Calculated properties

Formula & Symmetry & System & Functional & Remark & Result & experiment \\
\hline
monoclinic HfWN$_{2}$O$_{2}$ & Pc, #7 & - & PET-OMat-S (machine-learned potential) & - & volume 11.1 Å³/atom & - \\
zinc-blende mercury(II) telluride & - & - & PBE & - & bulk modulus 34 GPa & bulk modulus = 47.59 GPa \\
monoclinic SiGe$_{2}$N$_{4}$ (010) surface & P2$_{1}$/m, #11 & 4.5 Å thick & WC & - & calculated smallest direct gap 0.511 eV & - \\
paraguanajuatite (dibismuth triselenide) & - & sheet, 3L & PBE+rVV10L & - & ionization energy 5.53 eV & - \\
monoclinic VMoGe$_{4}$ (100) surface & P2$_{1}$/m, #11 & 18.9 Å thick & PBE & - & calculated band gap 0.00 eV & - \\
trigonal NbWMo$_{2}$S$_{8}$ & P3m1, #156 & Sc atom occupying a Mo lattice site (site 2 of 2), 1 of 6 replaced & LDA & doubtful: it includes the strain energy of another functional's geometry & substitution energy 0.12 eV & - \\
trigonal WCrAl$_{10}$ & P312, #149 & Ga atom occupying an Al lattice site (site 2 of 5), 1 of 30 replaced & r²SCAN & - & density of states within about 0.4 eV of the Fermi level 0.224 states/eV per atom & - \\
NaYBi & I4/mmm & (100) surface, 9.0 Å film & PBE & - & surface energy 0.72 J/m2 & - \\
rhombohedral BaPb$_{3}$ (0001) surface & R-3m, #166 & 14.3 Å thick & PBE & - & work function 2.82 eV & - \\
SnO2 & P3221 & (0001) surface, 10.6 Å film & SevenNet-l3i5 (machine-learned potential) & - & surface energy 0.50 J/m2 & - \\
orthorhombic CuAgCr$_{2}$Ti$_{2}$S$_{8}$ & Imm2, #44 & - & MACE-MPA-0 (machine-learned potential) & - & highest zone-centre vibration of the computed cell 355.9 cm⁻¹; energy of mixing from CuCrTiS4 and AgCrTiS4 in the Imma structure 9.169 meV/atom & - \\
trigonal Hf$_{3}$ZrSe$_{8}$ & P-3m1, #164 & - & PET-OMat-S+D3(BJ) (machine-learned potential) & - & volume 24.3 Å³/atom & - \\
rutile-type silicon(IV) oxide & - & - & SevenNet-0 (machine-learned potential) & - & energy of formation -2.65 eV/atom & formation enthalpy = -874.4 kJ/mol (stishovite, 298 K) \\
orthorhombic ZrGeTe$_{4}$ (110) surface & Cmc2$_{1}$, #36 & 11.5 Å thick & r²SCAN & - & electron affinity 4.22 eV & - \\
orthorhombic HfWO$_{4}$ (010) surface & Cmmm, #65 & 3.5 Å thick & PBE & - & density of states within about 0.2 eV of the Fermi level 0.484 states/eV per atom & - \\
rutile ruthenia (100) surface & - & 11.2 Å thick & PBEsol & - & surface energy 1.65 J/m2 & - \\